DFT results

Crystal, Symmetry, System, Functional, Frequency of the lowest Γ-point optical mode (negative values denote imaginary frequencies) [cm^-1]
AlGa2BAs4, "P3m1, trigonal", constrained to the Ga2AlBP4 lattice, GGA-PBEsol, 24.42